First-principles data

- Ta₄B₃P (R-3m): hybrid DFT (HSE06) calculated band gap 0.00 eV
- Cu₂MgSiSSe₃ (Cm), in the unit cell of Cu₂MnSiSSe₃: LC-ωPBE calculated smallest direct gap 7.028 eV, median energy of the optical transitions 11.80 eV
- C₁₁H₁₅CuCl₂N₂O₂ (P1), in the unit cell of C₁₁H₁₅AuCl₂N₂O₂: r2SCAN+D3(BJ) (remark: doubtful: the result may have an error that comes from the set-up or the analysis) mean electron mass 7.56 m_e
- ordered Hg₀.₈Zn₀.₂S₀.₈Se₀.₂ (R3m): SevenNet-0 (machine-learned potential) energy of formation -0.25 eV/atom
- ordered K₀.₅Na₀.₅TaO₃ (Amm2), biaxially strained by +4.5% in the (001) plane: HSE06@PBE calculated band gap 3.73 eV
- CdSe (P63/mmc): DFT-LDA bulk modulus 62 GPa; vs expt.: CdSe (P63mc): bulk modulus = 53 GPa
- W₅Al₂C₃ (R-3m), (11-20)-plane biaxial strain: -4.5%, cell clamped out of plane: DFT (r2SCAN) density of states within about 0.2 eV of the Fermi level 0.552 states/eV per atom, energy relative to the unstrained cell 106.8 meV/atom, mean in-plane stress, positive in tension -32.52 GPa
- MgZnO2 (C2/m), +3% biaxial strain in the (001) plane: PET-MAD-S 1.6 (machine-learned potential) volume 9.9 Å³/atom
- PdPtSi₂ (P4mm): MACE-MPA-0 (machine-learned potential) bulk modulus 176 GPa
- nido-pentaborane (I4mm): rev-vdW-DF2 (remark: doubtful) lattice constant a 6.984 Å, lattice constant c 5.148 Å; vs expt.: a = 7.16, c = 5.38 Å (tetragonal)
- BaMgSeSO₈ (R3), at a pressure of 2.5 GPa: DD-RSH-CAM calculated smallest direct gap 9.327 eV
- MnFeIr₂Co₂In₂ (P-4m2), ordered P-4m2 structure with 67% unlike-atom pairs: vdW-DF2 net moment 1.14 μB/atom